Computed values

trigonal La$_3$S$_2$Te in P$\bar{3}$m1
functional: PET-OMat-S (machine-learned potential)
bulk modulus K: 68 GPa

orthorhombic Na$_2$Rb$_2$Se$_4$Ti in C222
functional: r2SCAN+D3(BJ)
⟨ε$_∞$⟩: 3.599
zero-frequency electronic refractive index (directional average): 1.897

tetragonal AsNY$_2$ in P4/mmm
functional: r²SCAN
formation energy from the elements: -1.46 eV per atom

rhombohedral Se in R$\bar{3}$
functional: HSE06+D3
softest optical mode frequency at q = 0 (negative if unstable): 60.12 cm^-1

monoclinic As$_3$In$_4$N in Cm
functional: GGA-PBEsol
calculated bandgap energy: 0.00 eV

tetragonal AsCu$_2$GaSe$_4$ in I$\bar{4}$2m
functional: GGA-PBEsol
softest optical mode frequency at q = 0 (negative if unstable): 42.78 cm^-1

spinel CdGa$_2$O$_4$ in Fd$\bar{3}$m
functional: r²SCAN
cell volume per atom: 11.5 Å3/atom

orthorhombic O$_4$SnZn$_2$ in Cmmm
functional: HSE
softest optical mode frequency at q = 0 (negative if unstable): 78.86 cm^-1

tetragonal AuNa$_2$O$_4$P in I$\bar{4}$2m, fixed Na$_2$AgPO$_4$ cell
functional: GGA-PBEsol
softest optical mode frequency at q = 0 (negative if unstable): -89.38 cm^-1

orthorhombic O$_4$PtRu in Cmmm
functional: HSE
remark: doubtful: the run may have ended in a false, metastable or unconverged electronic or spin state
softest optical mode frequency at q = 0 (negative if unstable): -1308 cm^-1

hexagonal GeHf$_2$N in P6$_3$/mmc, +2.4% (0001) biaxial strain
functional: WC
density of states N(E) averaged over approximately E$_F$ ± 0.2 eV: 0.425 states/eV per atom

tetragonal O$_2$Sn in I4/m, fixed PbO$_2$ cell
functional: r²SCAN
calculated bandgap energy: 1.32 eV
experimental value: unstrained O2Sn (phase not stated): band gap 3.6 eV (macroscopic bulk)

tetragonal LiO$_4$PZn in I$\bar{4}$
functional: GGA-PBEsol
electron effective mass m*: 0.53 mₑ

MgCu2Zn3 in P6/mmm
functional: r²SCAN
cell volume per atom: 14.7 Å3/atom

rhombohedral Cd$_2$Mg$_5$O$_7$ in R3m
functional: r²SCAN
hole effective mass (harmonic mean over directions): 1.179 mₑ

Ba2ScO3F in P4/nmm, -2.4% uniaxial strain along [001], other dimensions held
functional: PET-OMat-S (machine-learned potential)
softest optical mode frequency at q = 0 (negative if unstable): 40.29 cm^-1

SrPdAuAg in I-4m2
functional: GGA-PBEsol
elastic Debye temperature θ$_D$: 182.8 K

orthorhombic Al$_4$AsNP$_2$ in Pmm2, uniaxial strain ε = -1% along [001]
functional: r²SCAN
cell volume per atom: 17.8 Å3/atom

trigonal MoSi$_2$Ti$_3$ in P$\bar{3}$m1
functional: GGA-PBEsol
ρ(300 K): 62.6 μΩ-cm

rhombohedral GaOTi$_2$ in R3m
functional: MACE-MPA-0 (machine-learned potential)
elastic constant C$_{44}$: 84.55 GPa
Poisson's ratio ν$_H$ in the Hill approximation: 0.302
longitudinal acoustic velocity (polycrystalline average): 6.393 km s⁻¹
transverse sound velocity v$_t$ of the polycrystalline aggregate: 3.407 km s⁻¹
elastic Debye temperature θ$_D$: 484.0 K

monoclinic Pt$_3$S$_5$Te in Cm, uniaxial strain ε = -3% along [010]
functional: r2SCAN+D3(BJ)
remark: without LO-TO splitting
highest optical phonon frequency at Γ: 363 cm^-1

tetragonal ordered Cd$_{0.25}$Zn$_{0.75}$Se in P$\bar{4}$m2, -0.75% (110) biaxial strain
functional: HSE
cell volume per atom: 24.4 Å3/atom

triclinic FeHO$_2$ in P1
functional: r2SCAN+rVV10
a: 3.080 angstrom
length of lattice vector b: 3.815 angstrom
cell parameter along the c axis: 6.383 angstrom
crystallographic density D$_x$: 4.054 g cm⁻³
⟨d$_{NN}$⟩: 1.474 angstrom
experimental value: FeHO2 (orthorhombic): density 4.28 g/cm³

orthorhombic CuIrTa in Cmcm
functional: GGA-PBEsol
cell volume per atom: 14.9 Å3/atom